Compound & Space group & System & Method & Remark & Result \\
\hline
Zn-Si co-doped wurtzite GaN with 4.17% Zn and 4.17% Si on the cation sites & - & zero stress, one Ga44Zn2Si2N48 special quasirandom structure (SQS), single-domain & LDA & not checked against measurements & stiffness tensor element c11 365 GPa; stiffness tensor element c12 139 GPa; stiffness tensor element c13 101 GPa; stiffness tensor element c33 409 GPa; stiffness tensor element c44 96 GPa \\
amorphous WO3 with 4.1 OH per nm² (a model of tungsten's native oxide) & - & reaction O-H* + Hf(NEtMe)4 → O-Hf(NEtMe)3* + HNEtMe (Hf(NEtMe)4 = tetrakis(ethylmethylamido)hafnium), 1.46 nm² cell, gas at 10 Pa & transition-state theory on HSE06-D3(BJ)//r2SCAN+rVV10 & not checked against measurements; an upper limit; one patch of a glass that a learned potential made & E_A (Arrhenius) for volatile product desorption at 250 °C 0.75 eV; log10[k_des(product) (s⁻¹)] at 250 °C 11.9 \\
InGaZnO4 (amorphous, low density, 4.75 g/cm³) & - & In atom (with a share of the trapped electrons; neighbours O at 2.13, 2.13 and 2.22 Å; nearest metal Zn at 2.64 Å; 1.95 Å from the defect) at an O vacancy holding one H (charge -1; as H on metal; the missing O was bonded to 1 In, 1 Ga and 1 Zn; nearest metals In at 2.0 Å, Zn at 2.0 Å, Ga at 2.0 Å, Ga at 3.0 Å and Zn at 3.7 Å) & HSE06 on r2SCAN geometries & such values missed their lab check, which had only other elements; a learned potential made the glass; it may ionize in a larger cell; metals trap two of the electrons, and in HSE06 such forms are almost never as stable as charge +1 & ¹¹⁵In NQCC (C_Q) -318 MHz; electric field gradient asymmetry parameter 0.38 \\
uncovered W(100) substrate & - & one impact of a neutral 8 eV He atom, target at 0 K, bombarded at normal incidence, line of incidence 1.86 and 1.99 Å from two W atoms in the top surface plane, depth zero at the highest host atom, negative on the vacuum side & r2SCAN molecular dynamics & one trajectory, not a mean & total kinetic energy of the slab atoms after 102.7 fs 0.33 eV \\
Cu & Fm-3m & Mo_Cu center & PBEsol on r2SCAN geometries & not checked against measurements & E_sol(Mo) vs. bulk Mo 1.84 eV \\
single Mg atom on free-standing monolayer 1H-WSe2 with one Se of the top layer substituted by O & - & adsorbed from above, 81-atom sheet supercell & HSE06+rVV10 on r2SCAN+rVV10 geometries & - & HOMO level, with the atom-side vacuum level as zero -4.51 eV; E_LUMO vs. vacuum level on the side with the atom -3.59 eV \\
alpha-Si3N4 & P31c & Ta_Si center, 6c Wyckoff site, 4 N neighbors, mean distance 1.74 Å & HSE06 & - & shortest Ta–N bond length, q = -3 1.99 angstrom; off-center displacement of Ta (charge state -3) 0.37 angstrom; shortest Ta–N bond length, q = -4 1.97 angstrom; off-center displacement of Ta (charge state -4) 0.68 angstrom \\
interstitial H at the coincidence interface of Al-terminated θ-CuAl2(001) with two sheets of graphene & - & 1 solute per 1.08 nm², 3:20 surface-cell coincidence, twist 15°, graphene strain 3.5% and -0.4% & r2SCAN+rVV10 & not checked against measurements; an idealized interface, with no sites tried inside the graphene & free-surface segregation energy from an interstitial site in bulk CuAl2 (negative if bound) (solute on the graphene fracture surface) 0.98 eV \\
isolated system of one neutral iron atom and one neutral silver atom & - & stationary Fe atom bombarded by Ag at the stated lab energy, classical treatment, repulsive wall only, lowest state found & scalar-relativistic r2SCAN & not checked against measurements & nuclear stopping cross section at 293 eV 537 eV Å²; nuclear stopping cross section at 879 eV 996 eV Å²; nuclear stopping cross section at 2932 eV 1840 eV Å²; nuclear stopping cross section at 8795 eV 2980 eV Å² \\
gas-phase reaction SiH3(CH2SiMe3) → SiH2 + SiMe4 & - & - & transition-state theory on CCSD(T)//PBE0-D3(BJ) & not checked against measurements & log10 of the high-pressure-limit rate constant in s⁻¹ at 200 °C -18.9; log10 of the high-pressure-limit rate constant in s⁻¹ at 300 °C -13.3; log10 of the high-pressure-limit rate constant in s⁻¹ at 400 °C -9.3 \\
a-HfO2/a-In3GaZn2O8 interface with a nearby oxygen vacancy & - & 6.4 Å into the amorphous In3GaZn2O8 from interface 1, total charge +2, reaction: H in the O vacancy + H on a nearby anion → the vacancy + H2 & HSE06 + transition-state theory with a kT/h prefactor & one path at one site in one model; the reactants have a lower arrangement; not checked against measurements & decadic logarithm of the forward rate constant in 1/s, corrected for zero-point energy, at 125 °C -2.1; decadic logarithm of the forward rate constant in 1/s, corrected for zero-point energy, at 400 °C 4.3 \\
Sr-site-substituted SrTiO3 in the perovskite structure (4 Ca per 8 f.u.) & - & one quasi-random cell, (001) film at 0% biaxial strain, space group Pm & LDA & not checked against measurements; for one orientation of the dopants & average in-plane normal stress (positive in tension) -0.5 GPa \\